DFT results

When an ordered monolayer of the thiol C12H26S (R-SH → RS* + H*, R = dodecyl, H* on a surface anion) on bare tetragonal SrTiO3(001), SrO-ended is calculated with r²SCAN+rVV10 on rev-vdW-DF2 geometries (remark: not checked against measurements; a small difference, which magnifies errors; at one density or more, protons moved, so the layer isn't quite the equation's product), the differential reaction energy per molecule from 3.30 to 4.95 molecules/nm² (negative = favorable) is -1.9 eV. We ran DFT-HSE06 on the Ga–vacancy complex (GaAs–VAs) in zinc-blende gallium(III) arsenide (F-43m) (total spin moment of 0 μB in the +1 charge state and 1 μB in the 0 charge state, with a metastable structure in the 0 charge state) and found that its generalised configuration coordinate offset ΔQ between the +1 and 0 charge states is 6.66 amu^½ Å and its peak atomic displacement for the +1/0 charge-state pair is 0.56 Å. We ran DD-r²SCAN on the Li–N complex (LiMg–NO) in cubic magnesia (Fm-3m) (lowest formation energy configuration for each q) (remark: the supercell may bias an open shell's anisotropy; not checked against measurements) and found that its minimum dE_f/dε over defect orientations for biaxial tensile strain in the (001) plane, charge state 0 is -56 meV/%, its largest (most positive or least negative) strain derivative of the formation energy among defect orientations, (001) biaxial tension, q = 0 is -40 meV/%, its strain sensitivity of the defect formation energy under [110] uniaxial tensile stress, signed minimum over orientations (q = 0) is -62 meV/% and its dE_f/dε for uniaxial stress ∥ [110] (ε > 0 in tension, q = 0, max. over orientations) is 10 meV/%. We ran TASK on r²SCAN+rVV10 geometries on a shorted capacitor of polar (Pca21) Hf0.5Zr0.5O2 (001) between Ta-ended TaN(111) electrodes (8 cation planes thick, ordered alloy, rock-salt TaN strained to fit the film, abrupt single-domain model, polarization counted from cubic fluorite, with 1/2 F added for each outermost cation at its top interface, polarized toward the top interface) (remark: the same calculation in HSE06 missed its lab check; an electrode reconstructed) and found that its conduction-band offset from the electrode Fermi level (P away from the interface) is 1.29 eV, its conduction-band offset from the electrode Fermi level (P toward the interface) is 0.92 eV, its hole barrier Φ_h at the interface with negative bound polarization charge is 4.07 eV and its hole Schottky barrier height with polarization pointing toward the interface is 4.43 eV. We ran DFT-HSE06 on an N vacancy with added 2 H near the interface of Al2O3 on Al0.25Ga0.75N(0001) (1.5 Å into the Al0.25Ga0.75N from interface 1, the Ga face, (0001), of Al0.25Ga0.75N against Al2O3) (remark: one site in one model; the defect moves or rebonds away from this site; includes a wider rearrangement of the stack; a lower state of another sort isn't counted; an unsure charge correction; the passivant doesn't stay bonded at the defect; its depth differs with its charge; not checked against measurements) and found that its binding energy (positive if bound) relative to 2 separate atoms of interstitial H 5.0 Å into the Al0.25Ga0.75N (Fermi level at the VBM of Al0.25Ga0.75N) is 1.24 eV. We ran r²SCAN+rVV10 on adsorbed Ta cluster of size n = 5 on Pt(111) (most stable horizontal arrangement) (remark: the program warned about an electronic state) and found that its minimum intra-cluster Ta-Ta bond length is 2.68 Å, its minimum distance to surface Pt atoms is 2.40 Å, its total Bader charge of the cluster is 4.26 e, its net Hirshfeld spin moment of the cluster is 1.6 μB and its cluster/support interaction energy with the isolated cluster kept at its adsorbed geometry (positive for attraction) is 23.33 eV. When the F–Lu complex (FO–LuHf) in monoclinic hafnia (O site type: 3 × Hf at mean 2.08 Å, spin polarization 0 μB at q = 0 and 1 μB at q = -1) is calculated with DD-r²SCAN (remark: depends on the cell's size), the generalised configuration coordinate offset ΔQ between the 0 and -1 charge states is 2.49 amu^½ Å and the peak atomic displacement for the 0/-1 charge-state pair is 0.20 Å. When O in an interstitial site at the (101) twin boundary of MnP-structured NiSi (one impurity atom per 1.01 nm²) is calculated with DFT-PBEsol (remark: not checked against measurements), the segregation energy from its most stable form, which pushes one Ni off its site into an interstice, in bulk NiSi (negative if bound) (most stable site) is -1.75 eV. We ran HSE06 on r²SCAN geometries on an O atom (bonded to 2 Ga and 1 Zn; 3.49 Å from the defect) at an O vacancy holding two H (charge +2; as one H on metal and a hydroxyl; the missing O was bonded to 2 Ga and 2 Zn; nearest metals Zn at 1.5 Å, Ga at 1.9 Å, Zn at 2.2 Å, Ga at 2.3 Å and Ga at 3.3 Å) in amorphous multicomponent oxide with In, Ga and Zn cations in a mole ratio of 1:3:2 (remark: such values missed their lab check; a learned potential made the glass) and found that its C_Q (e²qQ/h) of ¹⁷O is 5.82 MHz. We ran r²SCAN molecular dynamics on the recoil ejection of AlF from the surface of (111) surface of aluminum, initially bare, with 3.6 fluorine atoms added per square nanometer (outward-normal kick to the whole AlF group incl. shared ligands, 8 Al-Al and 1 F-Al bonds to the surface, Al 3.72 Å below the highest atom, 0.83 nm² cell, 0 K, single trajectory at 4.942 eV recoil) and found that its magnetic moment enclosed by the atom-centred spheres of the AlF at a simulation time of 155.97 fs is 0.00 μB and its magnetic moment enclosed by the atom-centred spheres of the AlF at a simulation time of 208.27 fs is 0.00 μB. When a substitutional As impurity at the Al site (AsAl) in wurtzite aluminum nitride (net magnetization 0 μB (q = 0), 1 μB (q = -1)) is calculated with DD-r²SCAN (remark: one charge is never the lowest (negative U); the carrier changes its orbital on the way; such barriers missed their lab check, and real ones can be far lower), the Marcus barrier for electron capture in charge state 0 is 0.00 eV and the ΔE_b for h⁺ capture (Marcus), initial charge state -1 is 1.81 eV. We ran HISS on Sc on Zn's site in zinc-blende ZnS (F-43m) (net spin 0 μB at charge +1 and 1 μB at charge 0) and found that its generalised configuration coordinate offset ΔQ between the +1 and 0 charge states is 1.68 amu^½ Å and its peak atomic displacement for the +1/0 charge-state pair is 0.09 Å. We ran DFT-HSE06 on the Al–Hf complex (AlY–HfY) in cubic yttria (charge 0, spin 1/2, on the Y site with 6 O at a mean 2.28 Å and the Y site with 6 O at a mean 2.28 Å, about C1 symmetry, nucleus: Y with 6 O at 2.30 to 2.36 Å, 3.77 Å from the atom with the most spin) and found that its net unpaired spin inside the atomic Voronoi polyhedron is 0.156 electrons, its s-orbital spin population in the atom's PAW sphere is 0.008 electrons, its local p-channel spin population (PAW-sphere projection) is 0.025 electrons, its d-orbital spin population in the atom's PAW sphere is 0.067 electrons and its atomic f spin population ρ_f (PAW sphere) is 0.004 electrons. We ran DFT-r2SCAN on an O atom (bonded to 3 In and 1 Zn; 3.79 Å from the defect) at an O vacancy with one H 3.6 Å away (charge -1; as H on metal; the missing O was bonded to 2 In, 1 Ga and 1 Zn; the metals nearest to the vacant site are Zn at 1.8 Å, In at 1.8 Å, Zn at 2.5 Å, In at 2.7 Å and In at 3.5 Å) in amorphous In-Ga-Zn oxide (In:Ga:Zn = 4:1:1) (remark: such values missed their lab check; a learned potential made the glass; it may ionize in a larger cell; metals trap two of the electrons, and in HSE06 such forms are almost never as stable as charge +1; the sign means little, as η is near 1) and found that its C_Q (e²qQ/h) of ¹⁷O is 2.85 MHz and its quadrupolar asymmetry parameter η_Q is 0.93. When Hf migration by the vacancy mechanism in Ni2Si (Pnma) (on Ni's site, paired with a vacancy of Ni, axes b < a < c) is calculated with PBEsol on r²SCAN geometries (remark: the same calculation in r2SCAN missed its lab check), the activation energy for diffusion with a frozen-in vacancy concentration is 1.48 eV. When a substitutional As impurity at the O site (AsO) in c-indium(III) oxide (total spin moment of 0 μB in the +3 charge state and 1 μB in the +2 charge state, with a metastable structure in the +3 charge state) is calculated with DD-r²SCAN (remark: it has rearranged away from the named sites; a lower electronic state was found; one charge is never the lowest (negative U); the host also self-traps holes; such values missed their lab check), the vertical emission energy for recombination of a valence band hole with the defect in charge state +2 is 0.16 eV. We ran harmonic transition-state theory on rev-vdW-DF2 on the reaction Si3H8* → SiH3SiH2* + SiH3* on Si-terminated tetragonal MoSi2(112) precovered with 4.0 N(CH3)2 per nm² (1.24 nm² cell) (remark: this method missed its lab check on clean surfaces' barriers; an adsorbed state may be short-lived; only an estimate, as no saddle converged) and found that its log10 of the reverse rate constant in s⁻¹ at 300 °C, per site at unit coverages is -4.0. We ran r²SCAN ΔSCF on r²SCAN+rVV10 geometries on an O atom (in C5MoO5; bonded to C; one of 3 alike) of the adsorbed product of the step Mo(CO)6 → Mo(CO)5* + CO* on bare (0001)-oriented cobalt surface (adsorbed at an areal density of 1.19/nm²) (remark: not checked against measurements; the product may have lower forms) and found that its O 1s XPS chemical shift (work function of the adsorbate-free surface added) from O bound to C in gas-phase molybdenum hexacarbonyl is -2.40 eV, its initial-state part of the O 1s shift (relative to O bonded to C in gaseous hexacarbonylmolybdenum, after adding the adsorbate-free surface's work function) is -0.16 eV and its final-state (screening) part of the O 1s shift (relative to O bonded to C in gaseous hexacarbonylmolybdenum, after adding the adsorbate-free surface's work function) is -2.24 eV. We ran RPBE on the C–vacancy complex (C_i–V_Al) in orthorhombic Al2Ti (Cmmm) (vacancy on the 2d Al site, in a hole beside the vacant site, with the a axis shorter than b) (remark: not checked against measurements; probably only metastable against splitting into two defects) and found that its ΔE_f relative to the most stable C site (Al-rich limit set by E_f = 0 for a native defect) is 2.15 eV, its ΔE_f relative to the most stable C site (Ti-rich limit set by E_f = 0 for a native defect) is 1.45 eV and its ΔE_f relative to the most stable C site (midpoint chemical potentials) is 1.80 eV. We ran r²SCAN-D4//ωB97X-D3(BJ) on the gas-phase abstraction MoHCp(CO)3 + Cl → MoCp(CO)3 + HCl (remark: the same calculation in ωB97M-V missed its lab check on transition metals' reaction enthalpies) and found that its molar reaction enthalpy Δ_rH at T = 298 K is -147.1 kJ/mol. When interfacial diffusion of Hf along the Ti-terminated Cu(111)–TiN(111) coincidence boundary (4:3 coincidence cell, rotation angle 30°, TiN strained by -2.4% and -2.4%) is calculated with DFT-PBEsol (remark: the same calculation in r2SCAN missed its lab check; an idealized interface; may depend on the cell's width), the activation energy difference relative to bulk diffusion, along the easiest direction is -0.42 eV and the segregation-corrected activation energy difference, Q_gb + E_seg − Q_bulk (easiest direction) is -0.46 eV. When the B–Mn complex (BGa–MnGa) in α-gallium(III) nitride (charge +1, spin 3/2, about C1 symmetry, nucleus: Ga with 4 N at 1.94 to 1.98 Å, 3.12 Å from the atom with the most spin) is calculated with DFT-HSE06, the ⁶⁹Ga quadrupole coupling constant is 12.2 MHz, the electric field gradient asymmetry parameter is 0.37, the net unpaired spin inside the atomic Voronoi polyhedron is 0.011 electrons, the s-orbital spin population in the atom's PAW sphere is 0.004 electrons and the local p-channel spin population (PAW-sphere projection) is 0.007 electrons. When a Ga atom (bonded to 4 O; 3.44 Å from the defect) at an O vacancy holding one H (charge +1; as H on metal; the missing O was bonded to 3 Ga; nearest metals Ga at 1.7 Å, Ga at 2.1 Å, Ga at 2.2 Å, Ga at 3.4 Å and Ga at 3.6 Å) in amorphous In-Ga-O with In:Ga = 1:5 is calculated with DFT-r2SCAN (remark: such values missed their lab check; a learned potential made the glass; the structure isn't a minimum in HSE06), the ⁷¹Ga quadrupole coupling constant (C_Q) is 18.7 MHz and the quadrupolar asymmetry parameter η_Q is 0.51. We ran PBEsol ΔSCF on r²SCAN+rVV10 geometries on a surface O atom (bonded to H and Si, and to Sr of the adsorbate; 0.1 Å above the adsorbate-free surface's top heavy atom) beside intact adsorbed Sr(C5Me5)2 on (101) surface of α-cristobalite SiO2 with a single-silanol density of 4.9 nm⁻² (adsorbed at an areal density of 0.61/nm²) (remark: its lab check passed, but had no case like this; at best metastable, as a reacted form is lower) and found that its O 1s core ionization energy (relative to the vacuum level of the surface with no adsorbate, calibrated using one experimental peak) is 538.50 eV and its O 1s binding energy shift relative to the substrate peak is 0.56 eV. When the overall reaction WCl6 (g) + 3H2 (g) → W (s) + 6HCl (g) is calculated with rev-vdW-DF2 (remark: this method missed its lab check, putting depositions too far uphill), the ΔE_rxn (electronic) is 1.27 eV, the Gibbs reaction energy at 200 °C, all gases at 1 bar each is -0.30 eV, the Gibbs reaction energy at 300 °C, all gases at 1 bar each is -0.63 eV and the Gibbs reaction energy at 400 °C, all gases at 1 bar each is -0.95 eV. When the reaction Si2H6* → SiH3SiH2* + H* on Mo(110) precovered with 2.3 acac per nm² (1.75 nm² cell, acac: acetylacetonate) is calculated with harmonic transition-state theory on r²SCAN+rVV10//rev-vdW-DF2 (remark: the same calculation in rev-vdW-DF2 missed its lab check on clean surfaces' barriers; an adsorbed state may be short-lived; the layer has a lower arrangement that the search missed; further bonds break past the saddle), the log10 of the reverse rate constant in s⁻¹ at 300 °C, per site at unit coverages is -0.3. When a substitutional Co impurity at the Ti site (CoTi) in rutile titania (P42/mnm) (charge -2, spin 3/2, about D2h symmetry, nucleus: Co with 6 O at 2.05 to 2.08 Å, part of the defect and with the most spin) is calculated with PBEsol on HSE06 geometries (remark: transition-metal guests' couplings missed their lab check; the orbital term is left out, and may be large), the one-third of the trace of the ⁵⁹Co hyperfine tensor is -139 MHz and the ⁵⁹Co dipolar hyperfine term A_dip (A_∥ = A_iso + 2A_dip) is -25.3 MHz. We ran RPBE//rev-vdW-DF2 on PF3 adsorbed on Ru/Si-terminated CsCl-type RuSi(110) precovered with 14.4 Si per nm² (slab cell with a surface area of 0.97 nm²) (remark: the same calculation in rev-vdW-DF2 missed its lab check on clean surfaces; an adsorbed state may be short-lived; it binds differently on the clean surface) and found that its adsorption energy penalty vs. the clean surface (positive = weaker binding) is 1.07 eV. When the reaction B2H6(g) → BH3* + BH3(g) (dissociative adsorption) at the two atoms of one dimer (bare Ge and bare Ge) on otherwise H-terminated Ge(001)-2×1 with +1.5% in-plane strain (in-plane supercell area 2.64 nm²) is calculated with r²SCAN+rVV10, the ZPE correction to the adsorption energy of the unreacted adsorbed state is 0.02 eV and the zero-point correction to ΔE_rxn, from the separated reactants to the separated products is -0.19 eV. We ran DFT-PBEsol on MgO in the rock-salt structure with Be occupying 8 of the 16 Mg sites in the cell (most stable configuration found, fully relaxed, I41/a symmetry, pseudocubic a ≤ b ≤ c) (remark: the same calculation in r2SCAN+rVV10 missed its lab check; the rock-salt cell is probably only metastable; the rock-salt cell is far from its ideal form) and found that its ω_soft (E ∥ a) is 128 1/cm, its frequency of the soft mode polarized along b is 201 1/cm, its soft-mode frequency along the c axis is 201 1/cm, its ratio of the soft-mode dielectric strength to the ionic permittivity along a is 0.26, its proportion of the ionic dielectric response along b arising from the soft phonon is 0.11 and its soft-mode fraction of the ionic dielectric constant along c is 0.11. When an N vacancy complexed with added oxygen near the interface of a Si3N4 film with its Si(001) substrate (at a depth of 0.3 Å in amorphous Si3N4 from interface 1) is calculated with HISS (remark: one site in one model; a nearby site is lower; a lower state of another sort isn't counted; the defect moves or rebonds away from this site; includes a wider rearrangement of the stack; its depth differs with its charge; not checked against measurements), the binding energy of O relative to a free O atom (positive if bound), charge state +1 before and after binding is 11.04 eV and the energy required to remove O as a free atom with E_F at the top of the Si valence band is 11.04 eV. When regular network Si-O bond near the interface of a-SiO2 with an a-HfO2 overlayer (1.3 Å into the amorphous SiO2 from interface 1, total charge 0, reaction: among the atoms of Si-O + NH3, a step that breaks Hf-O, Hf-O, Si-O, Si-N and N-H and forms Si-N and O-H) is calculated with DFT-HSE06 (remark: one path at one site in one model; may include a change elsewhere in the stack; not checked against measurements), the E_FS − E_IS is 0.41 eV.